First-principles data

## KGd(SeO4)2 in P-3m1
r²SCAN results
bulk modulus: 28 GPa

## InBr in Cmcm
DD-r2SCANH with spin-orbit coupling results
excess of the least direct gap over the band gap by DD-r2SCANH: 0.48 eV